HSE06+D3(BJ) predicts that C₁₆H₁₄IN₃S₂ (space group No. 1) (6 GPa) (remark: doubtful) has a directional harmonic mean hole mass ⟨1/mh*⟩⁻¹ of 5.782 m0.
rVV10 gives C4Br4S3 (space group P-1) (at 1 GPa) an electron band mass of 1.36 m0.
PBEsol gives PbCd₂HgSe₄ (space group No. 39) a cell volume per atom of 30.9 A^3/atom.
PBEsol predicts that CoPd₅ (space group No. 65) has a lattice constant a of 3.808 angstrom, a unit-cell edge length b of 11.48 angstrom, a lattice parameter c of 3.840 angstrom, a crystallographic density Dx of 11.69 g/cm3 and an average distance from each atom to its closest neighbor of 2.668 angstrom.
PET-OMat-S (machine-learned potential) predicts that SrAg₂Sn₃ (space group No. 191) (remark: without LO-TO splitting) has a highest Γ-point phonon frequency of 153 cm^-1.
PBEsol predicts that MnFe₆Ge (space group No. 187) (remark: doubtful) has a cell volume per atom of 10.7 A^3/atom.
v2-sregTM gives Mo₄IrCoSi₂ (space group No. 115) a DOS within ~0.2 eV of EF of 0.593 states/eV per atom, a degree of spin polarisation around EF of 57.90 % and a largest on-site spin moment of 1.166 μB.
PBEsol predicts that CdCoC₄N₄Se₄ (space group No. 82) has a ΔHf of 0.31 eV atom⁻¹.